DFT results

formula; case; method; remark; quadrupole coupling C_Q of ¹¹⁵In [MHz]
InGaZnO4 (amorphous, quench rate = 270 K/ps); "In atom (bonded to 6 O; 3.97 Å from the defect) at an O vacancy holding one H (charge -1; as H on metal; the missing O was bonded to 2 In and 2 Ga; nearest metals Ga at 2.1 Å, In at 2.4 Å, Ga at 2.4 Å, In at 2.8 Å and In at 3.2 Å)"; HSE06 on r²SCAN geometries; "such values missed their lab check, which had only other elements; a learned potential made the glass; it may ionize in a larger cell; metals trap two of the electrons, and in HSE06 such forms are almost never as stable as charge +1; includes a lasting rearrangement of the glass"; 199